PBE predicts that MnMoH (space group P3m1) has a density of electronic states g(E) within roughly 0.2 eV on either side of the Fermi level of 0.736 states/eV per atom and a mean Fermi velocity ⟨vF⟩ of 2.867 10⁵ m/s.

r2SCAN gives Sb (space group P63/mmc) (remark: doubtful) a density of electronic states g(E) within roughly 0.2 eV on either side of the Fermi level of 0.439 states/eV per atom and a relative energy vs. the Pm-3m polymorph of 117.1 meV atom⁻¹.

PBE+D3(BJ) gives InB3N2P2 (space group P3m1) (same cell size and shape as GaB3N2P2) a density of electronic states g(E) within roughly 0.2 eV on either side of the Fermi level of 0.162 states/eV per atom.

vdW-DF gives Ag2In (space group P63/mmc) a density of electronic states g(E) within roughly 0.2 eV on either side of the Fermi level of 0.269 states/eV per atom.

PBEsol predicts that a sheet of Nb2Se2STe has a density of electronic states g(E) within roughly 0.2 eV on either side of the Fermi level of 0.857 states/eV per atom.

r2SCAN gives IrCuAl (space group P3m1) (P = 9 GPa) a density of electronic states g(E) within roughly 0.2 eV on either side of the Fermi level of 0.402 states/eV per atom and a mean Fermi velocity ⟨vF⟩ of 6.175 10⁵ m/s.

rev-vdW-DF2 gives YNbSe2Te2 (space group P-6m2) (P = 6 GPa) a density of electronic states g(E) within roughly 0.2 eV on either side of the Fermi level of 0.995 states/eV per atom.

RPBE predicts that TaCrP8 (space group C2) (under biaxial strain of -2% in the (001) plane) has a density of electronic states g(E) within roughly 0.2 eV on either side of the Fermi level of 0.246 states/eV per atom.